Computed values

Ga diffusion within the Σ5 symmetric tilt grain boundary with (310) boundary plane and [001] tilt axis in fcc Rh
functional: RPBE
remark: the same calculation in r2SCAN missed its lab check
E$_m$ of the Ga–vacancy complex on Rh sites, ∥ [001]: 0.83 eV
E$_m$ of the Ga–vacancy complex on Rh sites, ∥ [1$\bar{3}$0]: 0.89 eV
Ga interstitial(cy) migration barrier along [1$\bar{3}$0]: 0.86 eV